Computed values

## In31MoTe16S32 (Cm)
r2SCAN+rVV10 results
shear modulus: 13 GPa
Young's modulus: 32 GPa

## Y7In3N2 (Cmmm)
r2SCAN meta-GGA results
shear modulus: 52 GPa
Young's modulus: 128 GPa

## ordered Mg0.5Zn0.5S (P-4m2)
r2SCAN meta-GGA results
shear modulus: 27 GPa
Young's modulus: 70 GPa

## Sc2Mg3Tl3 (P4/mmm)
r2SCAN meta-GGA results
shear modulus: 17 GPa
Young's modulus: 45 GPa

## Pr2Pt4Zn3 (Cmce)
r2SCAN+rVV10 results
shear modulus: 39 GPa
Young's modulus: 107 GPa

## Ba2ZnO3 (C2/c)
r2SCAN meta-GGA results
shear modulus: 37 GPa
Young's modulus: 96 GPa

## Mg5Hf3 (P4/mmm)
r2SCAN+rVV10 results
shear modulus: 25 GPa
Young's modulus: 66 GPa

## ordered Cd0.25Zn0.75S (P-43m)
r2SCAN+rVV10 results
shear modulus: 28 GPa
Young's modulus: 75 GPa

## KNaGdNbO5 (P4/nmm)
r2SCAN meta-GGA results
shear modulus: 42 GPa
Young's modulus: 108 GPa

## AuTl2Sn3 (Cm)
r2SCAN meta-GGA results
shear modulus: 10 GPa
Young's modulus: 28 GPa

## Mg2HfO4 (C2/m)
r2SCAN meta-GGA results
shear modulus: 65 GPa
Young's modulus: 169 GPa

## ScFeCo2 (R-3m)
r2SCAN meta-GGA results
shear modulus: 55 GPa
Young's modulus: 147 GPa

## Sc2NbCrC3 (C2/m)
r2SCAN meta-GGA results
shear modulus: 108 GPa
Young's modulus: 261 GPa

## Dy2MgSi2 (P4/mbm)
r2SCAN meta-GGA results
shear modulus: 65 GPa
Young's modulus: 155 GPa

## La4As2I3 (P-3m1)
r2SCAN+rVV10 results
shear modulus: 16 GPa
Young's modulus: 40 GPa

## Cu8Au (I4/mmm)
r2SCAN meta-GGA results
shear modulus: 54 GPa
Young's modulus: 145 GPa